Formula & System & Functional & Remark & Ground-state q$_{Bader}$(Mo) [e] & Q$_{Bader}$ of Mo (final state, incl. core-hole charge) [e] \\
\hline
bare Mo(110) slab & surface Mo atom (bonded to 10 Mo, and to Mo and Cl of the adsorbate; level with the adsorbate-free surface's top heavy atom) beside intact adsorbed MoO2Cl2, adsorbate coverage of 0.89 per nm² & r2SCAN on r2SCAN+rVV10 geometries & partly dissociated, with a bond stretched by over 18%; at best metastable, as a reacted form is lower & 0.20 & -0.26 \\